HgZn7Te8 [P3m1] / r2SCAN / volume: 29.4 Å³/atom
In1 Ti5 [P-62m], -1% equibiaxial strain in (0001) / PBEsol / lowest optical phonon at the zone centre (negative if imaginary): 116.1 cm⁻¹